When IrPtRh4Ni2Al8 (Imm2) is calculated with PBEsol, the R(589 nm) is 49.74 %, the RI at 589 nm is 2.059, the extinction coefficient k at 589 nm is 2.651, the RI at 193 nm is 2.056 and the extinction coefficient k at 193 nm is 1.864.